First-principles data

At the r2SCAN+rVV10 level, a single Cu adatom on Cu(100) with Ta in a quarter of its top layer (remark: not checked against measurements; a lower route may have been missed; the adatom is partly embedded, or the surface buckles under it; the added element's arrangement is assumed) shows a hopping diffusion barrier in the easiest direction of 0.628 eV and a barrier for exchange with a surface atom of 0.251 eV.